Computed values

We ran ωB97X-D3(BJ) on gaseous Cr(CO)5(SMe2) (name: pentacarbonyl(dimethyl sulfide)chromium) and found that its zero-point energy is 3.322 eV.

We ran ωB97X-D3(BJ) on gaseous Cr(CO)4(PF3)⁻ (doublet, anion of: tetracarbonyl(trifluorophosphine)chromium) and found that its zero-point energy is 1.196 eV.